## KNbS₂ (#194)
HSE06 + spin-orbit coupling results
undoped Seebeck coefficient (a, 600 K): -196 μV/K
undoped Seebeck coefficient (c, 600 K): 373 μV/K